HSE06 ΔSCF on r2SCAN+rVV10 geometries gives a surface Hf atom (bonded to 6 O, and to O of the adsorbate; 1.6 Å below the adsorbate-free surface's top heavy atom) beside reacted W(CO)6 (turned into C6H2NO6W (with NH2 from the slab, on Hf)) on aminated (001) surface of monoclinic HfO2 with 3.8 bridging NH2 and 3.8 bridging OH groups per nm² (coverage 0.95 per nm²) (remark: its lab check passed, but had no case like this; the surface is metastable, as it has a lower form; other products may be lower; less sure for a transition metal in a compound) a Hf 4f7/2 core-level shift with respect to the substrate line of 0.04 eV.